DFT results

formula & space group & case & theory & lowest ω$_{opt}$(Γ) (< 0 if imaginary) [cm^-1] \\
\hline
FePd6Au & P4/mmm & - & MACE-MPA-0 (machine-learned potential) & 87.20 \\
trigonal Ga$_2$In$_3$BSb$_6$ & P3m1, trigonal & - & PET-OMAD-S (machine-learned potential) & 22.89 \\
γ-In$_4$Cu$_9$ & - & P = 10 GPa & r²SCAN & 10.40 \\
monoclinic C$_{20}$H$_{14}$N$_2$S$_6$ & P2$_1$/c, monoclinic & - & HSE06+D3(BJ) & 28.66 \\